First-principles data

Crystal, System, Method, Remark, Result
amorphous Ta2O5 surface with an OH density of 4.7 nm⁻², "reaction O-H* + Ru(tmm)(CO)3 → O-Ru(CO)3(tmm·H)* (Ru(tmm)(CO)3 = tricarbonyl(trimethylenemethane)ruthenium) at a full inhibitor layer of trimethoxy(propyl)silane (bound by Si(nPr)(OMe)3 + H* → SiC5H13O2* + CH4O; 1.6 per nm²), less one molecule per cell,, 1.27 nm² slab cell, gas phase at 10 Pa", transition-state theory on r2SCAN+rVV10, "not checked against measurements; one patch of a glass that a learned potential made; the product can fall back, so it assumes a further step that takes 1 s; the slab has a lower form; with estimated vibrations", "log10 of the net rate per site in s⁻¹, ignoring competing reactions (150 °C) -6.2; log10 of the net rate per site in s⁻¹, ignoring competing reactions (250 °C) -5.9; log10 of the net rate per site in s⁻¹, ignoring competing reactions (350 °C) -7.2"
amorphous HfO2 with 6.7 OH per nm², "reaction OH* + CF3COOH → O2CCF3* + H2O, 1.19 nm² cell, gas at 10 Pa", transition-state theory on optB88-vdW//r2SCAN+rVV10, r2SCAN+rVV10 missed its lab check on sticking probabilities; an upper limit; no saddle was found; one patch of a glass that a learned potential made; with estimated vibrations, "log10 of the net rate per site in s⁻¹, ignoring competing reactions (150 °C) 4.4; log10 of the net rate per site in s⁻¹, ignoring competing reactions (250 °C) 4.3; log10 of the net rate per site in s⁻¹, ignoring competing reactions (350 °C) 4.3; log10 of the net rate per site in s⁻¹, ignoring competing reactions (450 °C) 4.3"
bare Ru(0001), "reaction MeSH → SMe* + H* (by S-H scission; MeSH = methanethiol), 1.01 nm² cell, gas at 10 Pa", transition-state theory on r2SCAN+rVV10, this method missed its lab check on sticking probabilities, "log10 of the net rate per site in s⁻¹, ignoring competing reactions (150 °C) 4.6; log10 of the net rate per site in s⁻¹, ignoring competing reactions (250 °C) 4.5; log10 of the net rate per site in s⁻¹, ignoring competing reactions (350 °C) 4.5; log10 of the net rate per site in s⁻¹, ignoring competing reactions (450 °C) 4.5"
a-Si3N4 surface bearing 4.3 NH2 groups and 4.3 NH groups per nm², "reaction [C5H7O2]* + MoOF4 → F* + [C5H7O2]MoOF3 at a full inhibitor layer of acetylacetone (enol) (bound by Hacac + NH2* → C5H7O2* + NH3; 3.4 per nm²), 1.16 nm² slab cell, gas phase at 10 Pa", transition-state theory on rev-vdW-DF2//r2SCAN+rVV10, not checked against measurements; its edge-sharing tetrahedra may be unusually reactive; one patch of a glass that a learned potential made; the slab has a lower form; with estimated vibrations, "log10 of the net rate per site in s⁻¹, ignoring competing reactions (250 °C) -20.2; log10 of the net rate per site in s⁻¹, ignoring competing reactions (400 °C) -15.4; log10 of the net rate per site in s⁻¹, ignoring competing reactions (550 °C) -12.4"
amorphous MoO3 with 4.1 OH per nm² (a model of molybdenum's native oxide), "reaction OH* + AcOH → OAc* + H2O (AcOH = acetic acid), 1.46 nm² cell, gas at 10 Pa", transition-state theory on r2SCAN+rVV10, this method missed its lab check on sticking probabilities; a lower path may exist; one patch of a glass that a learned potential made, "log10 of the net rate per site in s⁻¹, ignoring competing reactions (150 °C) 3.0; log10 of the net rate per site in s⁻¹, ignoring competing reactions (250 °C) 3.0; log10 of the net rate per site in s⁻¹, ignoring competing reactions (350 °C) 2.7; log10 of the net rate per site in s⁻¹, ignoring competing reactions (450 °C) 2.3"
bare W(110) surface, "reaction [C5H14NSi]* + AlMe3 → Me* + [C5H14NSi]AlMe2* (AlMe3 = trimethylaluminium) at a full inhibitor layer of (dimethylamino)trimethylsilane (bound by SiMe3(NMe2) → SiC5H14N* + ½ H2; 2.0 per nm²), 1.48 nm² slab cell, gas phase at 10 Pa", transition-state theory on optB88-vdW//r2SCAN+rVV10, "not checked against measurements; from a constrained structure, not a true saddle; other bonds change too; the product can fall back, so it assumes a further step that takes 1 s; with estimated vibrations", "log10 of the net rate per site in s⁻¹, ignoring competing reactions (150 °C) -0.1; log10 of the net rate per site in s⁻¹, ignoring competing reactions (250 °C) -2.9; log10 of the net rate per site in s⁻¹, ignoring competing reactions (350 °C) -4.9"
amorphous SiO2 surface with an OH density of 4.1 nm⁻², "reaction O-H* + Ru(chd)(CO)3 → O-Ru(CO)3(chd·H)* (Ru(chd)(CO)3 = tricarbonyl(1,3-cyclohexadiene)ruthenium) at a full inhibitor layer of (dimethylamino)trimethylsilane (bound by SiMe3(NMe2) + H* → SiC3H9* + C2H7N; 2.8 per nm²), 1.45 nm² slab cell, gas phase at 10 Pa", transition-state theory on rev-vdW-DF2//r2SCAN+rVV10, "not checked against measurements; from a constrained structure, not a true saddle; one patch of a glass that a learned potential made; the final products' energy is unknown; the slab has a lower form; with estimated vibrations", "log10 of the net rate per site in s⁻¹, ignoring competing reactions (150 °C) -53.6; log10 of the net rate per site in s⁻¹, ignoring competing reactions (250 °C) -43.7; log10 of the net rate per site in s⁻¹, ignoring competing reactions (350 °C) -36.9"
"Cu2O(100) surface bearing 5.6 bridging OH groups per nm², representing the native oxide of copper", "reaction Ru(tmm)(CO)3 → Ru(tmm)(CO)2* + CO (Ru(tmm)(CO)3 = tricarbonyl(trimethylenemethane)ruthenium) at a full inhibitor layer of bis(dimethylamino)dimethylsilane (bound by SiMe2(NMe2)2 + H* → SiC4H12N* + C2H7N; 1.4 per nm²), less one molecule per cell,, 1.43 nm² slab cell, gas phase at 10 Pa", transition-state theory on HSE06-D3(BJ)//r2SCAN+rVV10, not checked against measurements; an unconfirmed saddle; with estimated vibrations, "log10 of the net rate per site in s⁻¹, ignoring competing reactions (150 °C) -10.6; log10 of the net rate per site in s⁻¹, ignoring competing reactions (250 °C) -8.7; log10 of the net rate per site in s⁻¹, ignoring competing reactions (350 °C) -7.4"